crystal	system	method	remark	initial-state O 1s binding-energy shift (relative to its element's mean in the defect-free film) [eV]	initial-state O 1s binding-energy shift (relative to the same atom without the defect) [eV]
amorphous InGaZnO4 (cooled at 270 K/ps)	O atom (bonded to 1 In and 2 Ga; 3.48 Å from the defect) at interstitial H (charge +1; as a hydroxyl; nearest metals In at 2.7 Å, Zn at 2.8 Å, In at 2.8 Å, In at 3.1 Å and In at 3.1 Å)	r2SCAN meta-GGA	not checked against measurements; a learned potential made the glass; includes a lasting rearrangement of the glass; without the cell's charged background, about 0.2 eV higher per unit of positive charge; with the core hole its sign may differ	0.50	0.07